Within r2SCAN+rVV10, Ba6Pt2HI3 (C2/m) is found to have an ωp of 2.38 eV, a root mean square (RMS) electron velocity on the Fermi surface of 3.40 ×10⁵ m/s, a ρλ of 31.0 ×10⁻¹⁶ Ω m², a lowest plasma frequency ωp of 1.64 eV, a max. plasma freq. of 2.69 eV and a ρλ product along the best axis of 24.2 ×10⁻¹⁶ Ω m². Co2NiAl3 (P4/mmm) was studied in r2SCAN, where its ωp equals 4.48 eV, its root mean square (RMS) electron velocity on the Fermi surface equals 5.34 ×10⁵ m/s, its ρλ equals 14.0 ×10⁻¹⁶ Ω m², its lowest plasma frequency ωp equals 4.48 eV, its max. plasma freq. equals 4.49 eV and its ρλ product along the best axis equals 13.9 ×10⁻¹⁶ Ω m².